Task: estimate the r²SCAN result for Ge1 O6 Pd1 Te1 (P-31c).
Answer: E_f -1.12 eV/atom

Task: estimate the r²SCAN result for Cl4 Gd2 O1 (P21/m).
Answer: E_f -2.89 eV/atom

Q: What does r²SCAN+rVV10 give for Cd3 Cs1 Li1 Te4 (R3m)?
A: The E_f is -0.78 eV/atom.

Task: estimate the r²SCAN result for Mn2SnSe4 (C2/m).
Answer: E_f -0.64 eV/atom

Q: What does r²SCAN+U+rVV10 give for Co1 I5 Ti1 (Cmme)?
A: The E_f is -0.63 eV/atom.

Task: estimate the r²SCAN result for Ag1 F8 Sn1 (P2/c).
Answer: E_f -1.72 eV/atom

Q: What does r²SCAN give for Cs2 K1 O6 Os1 (Cmcm)?
A: The E_f is -1.44 eV/atom.

Task: estimate the r²SCAN result for Ni3 Sn2 Y1 (P6/mmm).
Answer: E_f -0.32 eV/atom